DFT results

Mg₃Ag₂Sn₃ (Imm2, orthorhombic) | r²SCAN | solar absorptivity of a planar surface: 31 % | plasmonic quality factor −ε1/ε2 at 633 nm: 1.08 | optical reflectivity at a wavelength of 633 nm: 59 % | visible light transmittance of a film 10 nm thick: 50 % | absolute reflectance anisotropy between polarizations at 633 nm: 18 points | red-green coordinate a* minus yellow-blue coordinate b*: 46
BaNb₄O₆ (P4/mmm, tetragonal) | r2SCAN+rVV10 | solar absorptivity of a planar surface: 59 % | plasmonic quality factor −ε1/ε2 at 633 nm: 0.00 | optical reflectivity at a wavelength of 633 nm: 42 % | visible light transmittance of a film 10 nm thick: 37 %
MgHfB4 (P6/mmm) | r²SCAN | solar absorptivity of a planar surface: 54 % | plasmonic quality factor −ε1/ε2 at 633 nm: 0.00 | optical reflectivity at a wavelength of 633 nm: 39 % | absolute reflectance anisotropy between polarizations at 633 nm: 9 points | Ep,mid/Ep,max of the three principal plasma energies: 0.84
NaNi₂As₂ (I4/mmm, tetragonal) | r²SCAN | solar absorptivity of a planar surface: 43 % | plasmonic quality factor −ε1/ε2 at 633 nm: 0.16 | optical reflectivity at a wavelength of 633 nm: 50 % | visible light transmittance of a film 10 nm thick: 37 % | absolute reflectance anisotropy between polarizations at 633 nm: 9 points | Ep,mid/Ep,max of the three principal plasma energies: 0.90
Pd₆SnTe₂ (I4mm, tetragonal) | r²SCAN | solar absorptivity of a planar surface: 37 % | plasmonic quality factor −ε1/ε2 at 350 nm: 0.13 | optical reflectivity at a wavelength of 350 nm: 37 % | visible light transmittance of a film 10 nm thick: 26 % | absolute reflectance anisotropy between polarizations at 350 nm: 6 points | Ep,mid/Ep,max of the three principal plasma energies: 1
BaZn₂ (Imma, orthorhombic) | r2SCAN+rVV10 | solar absorptivity of a planar surface: 38 % | plasmonic quality factor −ε1/ε2 at 633 nm: 0.00 | optical reflectivity at a wavelength of 633 nm: 52 %
HfZrAsBr₂ (P3m1, trigonal) | r2SCAN+rVV10 | solar absorptivity of a planar surface: 54 % | plasmonic quality factor −ε1/ε2 at 633 nm: 0.00 | optical reflectivity at a wavelength of 633 nm: 30 %
Sr₂GaSi₃ (P6̄m2, hexagonal) | r²SCAN | solar absorptivity of a planar surface: 48 % | plasmonic quality factor −ε1/ε2 at 800 nm: 0.76 | optical reflectivity at a wavelength of 800 nm: 66 % | visible light transmittance of a film 10 nm thick: 50 % | absolute reflectance anisotropy between polarizations at 800 nm: 11 points
W₃Be₂B₂ (Imm2, orthorhombic) | r²SCAN | solar absorptivity of a planar surface: 40 % | plasmonic quality factor −ε1/ε2 at 633 nm: 0.00 | optical reflectivity at a wavelength of 633 nm: 52 % | absolute reflectance anisotropy between polarizations at 633 nm: 5 points | Ep,mid/Ep,max of the three principal plasma energies: 0.83
CuGa (P213) | r²SCAN | solar absorptivity of a planar surface: 23 % | plasmonic quality factor −ε1/ε2 at 633 nm: 0.73 | optical reflectivity at a wavelength of 633 nm: 76 % | visible light transmittance of a film 10 nm thick: 10 % | absolute reflectance anisotropy between polarizations at 633 nm: 0 points | Ep,mid/Ep,max of the three principal plasma energies: 1
SrZn₂Ga₂ (I4/mmm, tetragonal) | r²SCAN | solar absorptivity of a planar surface: 39 % | plasmonic quality factor −ε1/ε2 at 800 nm: 0.27 | optical reflectivity at a wavelength of 800 nm: 59 % | visible light transmittance of a film 10 nm thick: 24 % | absolute reflectance anisotropy between polarizations at 800 nm: 22 points | Ep,mid/Ep,max of the three principal plasma energies: 0.85
Lu4PtTe4 (P-43m) | r2SCAN+rVV10 | solar absorptivity of a planar surface: 55 %